Simulation summary

a mean-field microkinetic model on RPBE//rev-vdW-DF2 (worse than guessing on published processes) predicts that thermal ALD of W on W(110) from WBr5, then CH3CH2I, then H2 (doses: 10 Pa for 2 s then 100 Pa for 10 s then 100 Pa for 10 s, with 5 s purges) (remark: this model missed its lab check; depends on steps whose barriers are unknown; no growth of W; that may be false, as this functional puts deposition too far uphill) has a net W growth per cycle (100 °C) of 0.00 atoms/nm² and a net W growth per cycle (200 °C) of 0.00 atoms/nm².